1. PtSi [Pm-3m], on the lattice of RuSi: r2SCAN density of states within about 0.2 eV of the Fermi energy 0.237 states/eV per atom, average Fermi velocity 11.85 10⁵ m/s
2. ordered Sn0.25Ge0.125Si0.625 [P3m1]: HISS+SOC (remark: doubtful) computed energy gap 0.43 eV
3. AlIn3S4 [Pm-3m]: PET-OMat-S (machine-learned potential) volume 21.8 Å3/atom
4. RhPtAl2 [Cmmm]: HSE06 volume 13.7 Å3/atom
5. ZrWPtS6 [P3m1]: rVV10 wavenumber of the lowest-lying optical phonon at the Brillouin zone centre (negative if imaginary) 25.87 cm-1
6. Pt2CoNiCu2Al4 [Cm]: EAM (force field) volume 14.7 Å3/atom
7. HfSeH2 [R-3m], -1% biaxial strain in the (0001) plane: MACE-MPA-0+D3(BJ) (machine-learned potential) (remark: without LO-TO splitting) top zone-centre optical mode 1357 cm-1
8. ordered RuCuZn1.5Cd0.5 [Fmmm], +1% biaxial strain in the (001) plane: r2SCAN wavenumber of the lowest-lying optical phonon at the Brillouin zone centre (negative if imaginary) 60.02 cm-1
9. Sc2O2S [P-3m1]: r2SCAN hole effective mass (harmonic mean over directions) 0.739 m₀, Hill shear modulus 79.91 GPa, polycrystalline Young's modulus (Hill) 203.5 GPa, elastic constant C11 246.5 GPa, elastic constant C12 104.8 GPa
10. LaCuS2 [P3m1], +2.25% shear strain between [0001] and [1-100]: MACE-MPA-0 (machine-learned potential) strain energy per atom 0.697 meV atom⁻¹, shear component of the stress tensor 0.423 GPa
11. CsRbV2P4 [F-43m]: PBEsol density of states within about 0.2 eV of the Fermi energy 0.492 states/eV per atom
12. Ba4MgTe5 [R-3m]: PBEsol hole effective mass (harmonic mean over directions) 0.402 m₀, Hill shear modulus 15.94 GPa, polycrystalline Young's modulus (Hill) 41.45 GPa, elastic constant C11 50.48 GPa, elastic constant C12 25.02 GPa
13. Pt2B [P63/mmc]: r2SCAN (remark: without LO-TO splitting) top zone-centre optical mode 515 cm-1
14. Pt5In [P-62m]: r2SCAN density of states within about 0.2 eV of the Fermi energy 1.027 states/eV per atom
15. NaHgBiF6 [P3]: PBEsol K0 82 GPa
16. MgIn2Se4 [P-42m]: PBEsol elastic constant C33 39.21 GPa, elastic constant C44 21.73 GPa, Poisson's ratio (Voigt–Reuss–Hill average) 0.287, polycrystalline longitudinal elastic wave velocity vl 3.340 km/s, transverse elastic wave velocity in the polycrystal 1.826 km/s, Debye temperature (elastic) 200.1 K